Calculated properties

- Zn4SeS3 (P-43m), Pt on the Zn site, ordered phase of the alloy: DFT-HSE06 minimum Pt–S interatomic distance in charge state -2 2.34 Å, Pt dopant offset from the lattice site at q = -2 0.83 Å